When Sr3Y8CrF32 [P1] is calculated with r2SCAN0 (remark: the magnetic order is undecided), the net spin moment is 0.1 μB per atom.
When Ti2WC2N [P63/mmc] is calculated with r2SCAN, the density is 8.86 g/cm^3, the E_compound − E_competing phases is 41 meV per atom, the E_coh is 7.25 eV/atom and the N(E_F) is 0.50 per eV per atom.
We ran r2SCAN on Zr2TiN(105) surface [Immm] and found that its surface energy σ is 1.9 J/m2.
When Ca4Al6O12(O2) [Fmm2] is calculated with HSE06, the E_compound − E_competing phases is 8 meV per atom.